Task: estimate the HSE06 ΔSCF on r2SCAN+rVV10 geometries result for an Ir atom (in a molecule with no bond to the surface; bonded to 9 C) of intact adsorbed (1,3-cyclohexadiene)(methylcyclopentadienyl)iridium on α-cristobalite SiO2 (101) with silanol number α_OH = 4.9 nm⁻² (single silanols) (surface concentration Γ = 0.61 nm⁻²) (remark: not checked against measurements; less sure for a transition metal in a compound).
Answer: core-level Ir 4f7/2 binding-energy shift (relative to Ir bonded to 9 C in gaseous Ir(MeCp)(chd)) 0.11 eV